Calculated properties

ordered AlP$_{0.5}$As$_{0.5}$ (P$\bar{4}$m2) by PBEsol on HSE06 bands with spin–orbit coupling => orientation-averaged electron mobility at 300 K 634.2 cm²/(V s), electron mobility along the c axis at 300 K 842.3 cm²/(V s), electron mobility μ$_e$ normal to the strain plane at 300 K 842.3 cm²/(V s), μ$_h$,ab (300 K) 156.5 cm²/(V s), mean mobility of holes parallel to the strained plane at 300 K 156.5 cm²/(V s)